(101) surface of α-cristobalite SiO2 with 4.9 Q³ silanols/nm², band of the bend of CH bonded to two C and Ir (mixed with the rock of CH2 bonded to two C; the 7th highest in wavenumber of 8 such; one mode per cell) at the reacting site after the step O-H* + Ir(EtCp)(cod) → O-Ir(cod)* + EtCpH (cod = 1,5-cyclooctadiene), simulation cell of 1.6 nm² by DFT-PBEsol (remark: not checked against measurements; another conformer than in r2SCAN+rVV10; the product may have lower forms) -> infrared intensity (per cell, field normal to the surface) 1.9 km/mol
β-Si3N4(0001) (NH2: 6.0 nm⁻², NH: 6.0 nm⁻²), band of the free N-H stretch of hydrogen-bonded NH2 bonded to Si (one mode per cell) at the reacting site after the step N-HfCl2(NH2)* + NH3 → N-HfCl(NH2)2* + HCl (earlier: HfCl4 binds at N-H and loses Cl as HCl, then NH3 replaces the grafted group's Cl with NH2, releasing HCl), simulation cell of 1.5 nm² by DFT-PBEsol (remark: not checked against measurements; the product may have lower forms; rough, from few k-points) -> infrared intensity (per cell, summed over both in-plane directions) 32 km/mol
a-InGaZnO4 (6.9 OH/nm²), band of the bend of OH bonded to Ga and Hf (the lower in wavenumber of 2 such; one mode per cell) at the reacting site after the step O-HfCl3* + H2O → O-HfCl2(OH)* + HCl (earlier: HfCl4 binds at O-H and loses Cl as HCl), simulation cell of 1.2 nm² by DFT-PBEsol (remark: not checked against measurements; one small patch, and a learned potential made the glass; other bonds also changed, which the equation doesn't show; the product may have lower forms; rough, from few k-points) -> infrared intensity (per cell, summed over both in-plane directions) 620 km/mol